Computed values

Crystal & Space group & Case & Theory & Remark & Result \\
\hline
cubic lanthanum oxide & - & Nb_La, at the 24d position, 6 × O at ⟨d⟩ = 2.45 Å & r2SCAN with HSE06 band edges & a charge may not be stable & zero phonon line (hole capture at charge +1) 3.98 eV; relaxation energy (hole capture at charge +1) 1.05 eV; mean phonon energy (hole capture at charge +1) 65 meV; lower bound on the Huang Rhys factor (hole capture at charge +1) 16.0; classical barrier to nonradiative capture (hole capture at charge +1) 2.06 eV; emission width at 300 K (hole capture at charge +1) 0.67 eV \\
ordered Mg0.75Cd0.25Te & P-43m & vanadium dopant on a Mg site, ordered alloy & DD-RSH-CAM & this method missed its lab check on levels & zero phonon line (electron capture at charge +1) 2.56 eV; relaxation energy (electron capture at charge +1) 0.41 eV; mean phonon energy (electron capture at charge +1) 21 meV; lower bound on the Huang Rhys factor (electron capture at charge +1) 19.4; classical barrier to nonradiative capture (electron capture at charge +1) 2.84 eV; emission peak if radiative (electron capture at charge +1) 2.15 eV \\
ordered Mg0.125Zn0.875Se & F-43m & Cr_Zn, ordered compound, not a random alloy, Wyckoff site 4b, 4 × Se at d_avg = 2.47 Å & DD-RSH-CAM & this method missed its lab check on levels & zero phonon line (electron capture at charge +1) 2.82 eV; relaxation energy (electron capture at charge +1) 0.45 eV; mean phonon energy (electron capture at charge +1) 25 meV; lower bound on the Huang Rhys factor (electron capture at charge +1) 17.7; classical barrier to nonradiative capture (electron capture at charge +1) 3.17 eV; emission peak if radiative (electron capture at charge +1) 2.38 eV \\
cubic scandium oxide & Ia-3 & Br_O & r2SCAN with HSE06 band edges & this method missed its lab check on levels & zero phonon line (hole capture at charge 0) 4.82 eV; relaxation energy (hole capture at charge 0) 1.00 eV; mean phonon energy (hole capture at charge 0) 61 meV; lower bound on the Huang Rhys factor (hole capture at charge 0) 16.5; classical barrier to nonradiative capture (hole capture at charge 0) 3.63 eV; emission width at 300 K (hole capture at charge 0) 0.64 eV \\
calcium fluoride (CaF2) & Fm-3m & Pb_Ca & r2SCAN with HSE06 band edges & a charge may not be stable & zero phonon line (electron capture at charge +1) 6.77 eV; relaxation energy (electron capture at charge +1) 1.75 eV; mean phonon energy (electron capture at charge +1) 54 meV; lower bound on the Huang Rhys factor (electron capture at charge +1) 32.4; classical barrier to nonradiative capture (electron capture at charge +1) 3.60 eV; emission width at 300 K (electron capture at charge +1) 0.82 eV \\
rhombohedral molybdenum disulfide & - & Ca_Mo & HSE06 hybrid DFT & - & zero phonon line (electron capture at charge -1) 0.65 eV; relaxation energy (electron capture at charge -1) 0.04 eV; emission peak if radiative (electron capture at charge -1) 0.61 eV; emission width at 300 K (electron capture at charge -1) 0.11 eV \\
luzonite Ga$_{3}$AlAs$_{4}$ & No. 215 & bismuth at the aluminum position, chemically ordered alloy & HSE06 hybrid DFT & - & zero phonon line (hole capture at charge 0) 0.95 eV; relaxation energy (hole capture at charge 0) 0.11 eV; mean phonon energy (hole capture at charge 0) 25 meV; lower bound on the Huang Rhys factor (hole capture at charge 0) 4.6; classical barrier to nonradiative capture (hole capture at charge 0) 1.54 eV; emission peak if radiative (hole capture at charge 0) 0.84 eV \\
rutile MgF2 & P42/mnm & Au on Mg's site & HSE06 hybrid DFT & - & zero phonon line (hole capture at charge -1) 5.37 eV; relaxation energy (hole capture at charge -1) 1.71 eV; mean phonon energy (hole capture at charge -1) 57 meV; lower bound on the Huang Rhys factor (hole capture at charge -1) 30.0; classical barrier to nonradiative capture (hole capture at charge -1) 1.95 eV; emission peak if radiative (hole capture at charge -1) 3.66 eV \\